Simulation summary

Ga10Rb3Sb7 [I4_1md, #109] by HSE06 => calculated min. direct gap 0.89 eV, calculated energy gap including spin-orbit interaction 0.82 eV
orthorhombic SnF2 by r2SCAN => bulk elastic modulus 13 GPa; vs measured: SnF2 (monoclinic, C2/c): bulk modulus 17.19 GPa (single crystal, 293 K, adiabatic, Hill average of single-crystal constants, ultrasonic pulse)